{"compound": "bare Cu(111) slab", "system": "C atom (in C11H10Co2O5; bonded to O and Co) of the adsorbed product of the step CCTBA → CO* + C11H10Co2O5* (CCTBA dissociates at its Co-C bond), areal coverage of 1.14 per square nanometer", "method": "r2SCAN+rVV10", "remark": "the product may have lower forms", "C-O bond distance [Å]": 1.14, "C-Co bond distance [Å]": 1.76, "z coordinate relative to the highest non-hydrogen atom of the slab without adsorbate [Å]": 3.4}
{"compound": "ferroelectric orthorhombic hafnium oxide", "system": "C-Si pair (C_O–Si_Hf), charge state +2, 4-fold coordinated O site, C1 symmetry", "method": "HSE06 at r2SCAN's lattice", "remark": "the structure may be metastable in r2SCAN", "minimum C-O bond distance at the defect in the 96-site cell with one k-point [Å]": 1.451, "⟨d(Si–O)⟩ (defect Si, 3 neighbors, 96-site cell, 1 k-point) [Å]": 1.670}
{"compound": "bare Co(0001) slab", "system": "C atom (in CO; bonded to O, and to 3 Co of the surface; one of 2 alike) of the adsorbed product of the step W(CO)5* → W(CO)4* + CO* (earlier: W(CO)6 dissociates at its bond to CO), areal coverage of 1.19 per square nanometer", "method": "r2SCAN+rVV10", "remark": "the product may have lower forms", "C-O bond distance [Å]": 1.18, "min. C-Co bond length (to surface) [Å]": 1.85, "C-Co bond length to surface (max) [Å]": 2.10, "z coordinate relative to the highest non-hydrogen atom of the slab without adsorbate [Å]": 1.5}
{"compound": "clean α-Al2O3(0001) surface", "system": "C atom (in CO; bonded to O, and to Al of the surface) of the adsorbed product of the step CCTBA → CO* + C11H10Co2O5* (CCTBA dissociates at its Co-C bond), areal coverage of 0.73 per square nanometer", "method": "r2SCAN+rVV10", "remark": "the product may have lower forms", "C-O bond distance [Å]": 1.12, "adsorbate–substrate bond distance d(C–Al) [Å]": 2.13, "z coordinate relative to the highest non-hydrogen atom of the slab without adsorbate [Å]": 2.3}